First-principles data

crystal, symmetry, theory, volume per atom [Å^3/atom]
AgTeCl3F3, Fmm2, GGA-PBEsol, 25.0